tetragonal scandium trialuminide [I4/mmm]
functional: DFT-r2SCAN
bulk modulus B_0: 91 GPa
experiment: ScAl3 (L1_2, Pm-3m): bulk modulus 99 GPa (298 K)

Li5Ge4 [Amm2], wavelength: 633, thickness: 10
functional: DFT-PBEsol
lowest plasma energy E_p over electric-field directions: 3.20 eV
ratio of the second-largest to the largest principal plasma energy: 0.99
spectral reflectance at 633 nm: 72 %
localised surface plasmon Q factor (−ε_1/ε_2) for 633 nm light: 2.00
L* value: 89
CIELAB red–green component: -1

(103)-oriented orthorhombic WYC2 surface [Pnma]
functional: DFT-r2SCAN
surface energy: 1.98 J m-2

SmHgW2O8 [P-1], (01-2) surface
functional: r2SCAN+rVV10
surface energy: 0.66 J m-2

Ti5VGe12 [F222], spin-orbit: if heavy
functional: phonons alone in r2SCAN, at 300 K
ρ_ph(300 K): 17.86 μΩ·cm
electronic mean free path ℓ at T = 300 K from r²SCAN, with any spin–orbit coupling correction included: 11.7 nm

La3Ge6N11 [P4bm]
functional: DFT-r2SCAN
density: 5.89 g/cc
formation energy with respect to competing phases: -31 meV atom⁻¹
cohesive energy per atom: 5.09 eV per atom

(211)-oriented cubic Ta4Sr3NaO12 surface [Im-3]
functional: DFT-r2SCAN
surface energy: 1.35 J m-2

tetragonal ordered Hf0.5Zr0.5PtGe [P-4m2]
functional: DFT-r2SCAN
formation energy: -1.10 eV per atom

PtSn2S6 [P-31m]
functional: HSE06+D3
V/N: 20.7 Å³ per atom

monoclinic InSb2Se2S2Cl [C2/m]
functional: r2SCAN+rVV10
V/N: 24.6 Å³ per atom

LiC6 [P6/mmm]
functional: r2SCAN+rVV10
α_V/3 at 300 K (r2SCAN, full QHA): 15.5 10⁻⁶/K
fraction of the positive contribution to thermal expansion canceled by modes with negative Grüneisen parameters at 300 K (r2SCAN): 0.00 %
tensile modulus × squared mean CLTE (300 K, r2SCAN with dispersion correction): 62.1 J/(m³ K²)

monoclinic silica [Cc]
functional: r2SCAN, of the electrons alone, at long wavelengths
birefringence: 0.003
refractive index n: 1.464
experiment: size of the birefringence 0.004 (tridymite (monoclinic), at 589 nm), refractive index 1.47 (tridymite, at 589 nm, average over directions)

triclinic TiMnCu2Na4O8 [P-1]
functional: r2SCAN+U
density: 4.49 g/cc

triclinic Al2Au2SrBa2O5 [P1]
functional: DFT-r2SCAN
bulk modulus B_0: 79 GPa

AlTiB2O6 [C2/c]
functional: r2SCAN+U
V/N: 8.0 Å³ per atom

orthorhombic FeSbO3 [Pnma]
functional: r2SCAN+U
net spin moment: 0.00 Bohr magnetons per atom